First-principles data

RPBE predicts that interstitial hydrogen (H) at the metastable coincident interface between Ta-terminated WC-type TaN(0001) and Al-terminated θ-CuAl₂(001) (1 solute per 1.08 nm², 3:15 surface unit cell match, twist angle 15°, TaN strain 0.1% and -3.7%) (remark: the same calculation in r2SCAN missed its lab check; an idealized interface, with no sites tried inside the TaN; the clean interface may be only metastable; the fracture surfaces are metastable; the conductor would break within itself first) has a Rice-Wang change in the work of separation per solute atom (negative if embrittling) (solute on the CuAl2 fracture surface) of -0.47 eV.
r2SCAN meta-GGA predicts that W_Ni at the Σ11 (113)[1-10] symmetric tilt grain boundary in CaF2-type NiSi₂ (one solute per 0.72 nm² of boundary area) (remark: not checked against measurements; the cut leaves faces that lie above the crystal's plain ones) has a Rice-Wang change in the work of separation per solute atom (negative if embrittling) (solute at its most stable site on either fracture surface) of 0.70 eV, a change in the work of separation per area (solute at its most stable site on either fracture surface) of 0.16 J/m² and a free-surface segregation energy from a substitutional site in bulk NiSi2 (negative if bound) (solute at its most stable site on either fracture surface) of -0.03 eV.
r2SCAN meta-GGA predicts that beryllium at the coincidence-lattice interface between the (111) face of Cu and the (0001) face of Ru (interfacial solute density of one atom per 0.72 nm², 13:12 surface cells in coincidence at 16.1°, ruthenium layer strained by -2.7% and -2.7%) (remark: this method missed its lab check; an idealized interface, with no sites tried inside the Ru; the conductor would break within itself first) has a Rice-Wang change in the work of separation per solute atom (negative if embrittling) (solute on the Ru fracture surface) of 0.54 eV and a change in the work of separation per area (solute on the Ru fracture surface) of 0.12 J/m².
DD-PBE0 gives Si substituting for Hf at the (-111) twin boundary in monoclinic HfO2 (charge 0, one solute atom per 1.32 nm²) (remark: not checked against measurements) a Rice-Wang change in the work of separation per solute atom (negative if embrittling) (solute left where the cleavage finds it) of 2.54 eV.
r2SCAN meta-GGA predicts that In at the coincidence boundary between Cu (111) and hexagonal wurtzite AlN (000-1) terminated by N (1 solute per 0.72 nm², 13:9 surface unit cell match, twist angle 13.9°, AlN strain -2.2% and -2.2%) (remark: this method missed its lab check; an idealized interface, with no sites tried inside the AlN; the cell's two interfaces act on each other across the thin layer; the fracture surfaces are metastable; the conductor would break within itself first) has a Rice-Wang change in the work of separation per solute atom (negative if embrittling) (solute on the Cu fracture surface) of -0.45 eV and a change in the work of separation per area (solute on the Cu fracture surface) of -0.10 J/m².
RPBE gives Mg_Co at the Si-terminated CoSi₂(111)/N-terminated WC-type TaN(0001) coincidence interface (1 solute per 0.86 nm², 7:12 surface unit cell match, twist angle 10.9°, TaN strain -2.2% and -2.2%) (remark: the same calculation in r2SCAN missed its lab check; an idealized interface, with no sites tried inside the TaN; may depend strongly on the coverage; a lower structure may exist; the clean interface may be only metastable; the conductor would break within itself first; the fracture surfaces are metastable) a Rice-Wang change in the work of separation per solute atom (negative if embrittling) (solute on the TaN fracture surface) of -0.56 eV.
GGA-PBEsol gives substitutional Cu on Si sites at the CoSi(001)/TiN(111) interface (B20 CoSi, Ti-terminated TiN) (1 solute per 1.15 nm², 6:15 surface unit cell match, twist angle 0°, TiN strain 1.5% and -2.4%) (remark: the same calculation in r2SCAN missed its lab check; an idealized interface, with no sites tried inside the TiN; the interface was relaxed in a higher electronic state; the conductor would break within itself first) a Rice-Wang change in the work of separation per solute atom (negative if embrittling) (solute on the TiN fracture surface) of 1.73 eV.
r2SCAN meta-GGA predicts that Mn at the coincidence interface of Mo(110) with N-terminated TiN(111) (one solute atom per 0.98 nm², matched at 14:13 surface cells, rotated by 0.8°, TiN strained by 0.2% and -2.7%) (remark: this method missed its lab check; an idealized interface, with no sites tried inside the TiN; the fracture surfaces are metastable) has a Rice-Wang change in the work of separation per solute atom (negative if embrittling) (solute on the TiN fracture surface) of -1.89 eV and a change in the work of separation per area (solute on the TiN fracture surface) of -0.31 J/m².
r2SCAN meta-GGA gives Ar at the Σ19 (116)[1-10] symmetric tilt grain boundary in bcc Mo (one solute per 0.61 nm² of boundary area) (remark: only its sign was checked against measurements) a Rice-Wang change in the work of separation per solute atom (negative if embrittling) (solute at its most stable site on either fracture surface) of -5.69 eV and a change in the work of separation per area (solute at its most stable site on either fracture surface) of -1.49 J/m².
RPBE gives Mo_Al at the (112)[1-10] symmetric tilt grain boundary in θ-CuAl₂ (one solute per 0.83 nm² of boundary area) (remark: not checked against measurements; the fracture surfaces are metastable) a Rice-Wang change in the work of separation per solute atom (negative if embrittling) (solute at its most stable site on either fracture surface) of 0.20 eV.
r2SCAN meta-GGA predicts that B in place of Si at the coincident-lattice interface between the Si-terminated (111) face of NiSi₂ and the N-terminated (111) face of TiN (1 solute per 0.88 nm², 7:12 surface unit cell match, twist angle 10.9°, TiN strain -2.8% and -2.8%) (remark: this method missed its lab check; an idealized interface, with no sites tried inside the TiN; the conductor would break within itself first; the fracture surfaces are metastable) has a Rice-Wang change in the work of separation per solute atom (negative if embrittling) (solute on the NiSi2 fracture surface) of 0.01 eV and a change in the work of separation per area (solute on the NiSi2 fracture surface) of 0.00 J/m².
RPBE gives Zn at the Σ5 (310)[001] symmetric tilt grain boundary in fcc Ir (one solute atom per 0.94 nm²) (remark: only its sign in r2SCAN was checked against measurements) a Rice-Wang change in the work of separation per solute atom (negative if embrittling) (solute at its most stable site on either fracture surface) of -1.04 eV.
r2SCAN meta-GGA predicts that the Zr atom at the [1-100]-axis symmetric tilt grain boundary on the (11-22) plane of hcp Ru (one solute per 0.95 nm² of boundary area) (remark: only its sign was checked against measurements; the host has moments that may be an artifact) has a Rice-Wang change in the work of separation per solute atom (negative if embrittling) (solute at its most stable site on either fracture surface) of -0.99 eV and a change in the work of separation per area (solute at its most stable site on either fracture surface) of -0.17 J/m².
GGA-PBEsol predicts that Ru substituting for Ni at the coincidence interface of NiAl(110) with Ru(0001) (interfacial solute density of one atom per 0.93 nm², 8:15 surface cells in coincidence at 30°, ruthenium layer strained by -0.2% and -2.2%) (remark: the same calculation in r2SCAN missed its lab check; an idealized interface, with no sites tried inside the Ru; the conductor would break within itself first) has a Rice-Wang change in the work of separation per solute atom (negative if embrittling) (solute on the NiAl fracture surface) of 0.16 eV.
GGA-PBEsol predicts that Ta substituting for Ir at the Σ3 (112)[1-10] symmetric tilt grain boundary in CsCl-type IrAl (one solute atom per 0.88 nm²) (remark: not checked against measurements) has a Rice-Wang change in the work of separation per solute atom (negative if embrittling) (solute at its most stable site on either fracture surface) of -0.50 eV.
r2SCAN+rVV10 predicts that Ti-doped Rh(111)/bilayer graphene coincidence interface (0.81 nm² per solute atom, 13:16 coincidence of surface unit cells, 13.9° in-plane rotation, strain in graphene of -1.6% and -1.6%) (remark: the same calculation in r2SCAN missed its lab check; an idealized interface, with no sites tried inside the graphene; the host has moments that may be an artifact) has a Rice-Wang change in the work of separation per solute atom (negative if embrittling) (solute on the Rh fracture surface) of 0.03 eV and a change in the work of separation per area (solute on the Rh fracture surface) of 0.01 J/m².